NH3* → NH2* + H* on Ir(211) precovered with 14.6 F/nm² (lateral cell area: 1.09 nm²) was studied in r2SCAN+rVV10//rev-vdW-DF2 (remark: the same calculation in rev-vdW-DF2 missed its lab check on clean surfaces' barriers; the layer rearranges into a lower form than its reference; the layer rearranges into a higher form than its reference, and a lower one may exist; the layer has a lower arrangement that the search missed; the barrier may be too high, as the path starts above the reactants' lowest state; the surface itself rearranges), where its reverse barrier referenced to the products adsorbed separately equals 1.35 eV.
Si3H8* dissociation to SiH3SiHSiH3* and H* on the Ni/Si-terminated NiSi(111) surface at a preadsorbed PF3 coverage of 2.6 nm⁻² (lateral cell area: 1.16 nm²) was studied in optB88-vdW//rev-vdW-DF2 (remark: the same calculation in rev-vdW-DF2 missed its lab check on clean surfaces' barriers), where its reverse barrier referenced to the products adsorbed separately equals 1.61 eV.